Calculated properties

Compound; Space group; Case; Theory; Result
Sn₂Te₅; C2/m; -; DFT (r2SCAN); "calculated density 6.46 g cm⁻³; energy above the lowest-energy combination of other phases 51 meV/atom; cohesive energy per atom 2.66 eV atom⁻¹; DOS at the Fermi level 0.23 per eV per atom"
GaPdTa; P6₃/mmc; spin polarisation off; DFT (r2SCAN); "calculated density 12.67 g cm⁻³; cohesive energy per atom 5.33 eV atom⁻¹; DOS at the Fermi level 0.61 per eV per atom"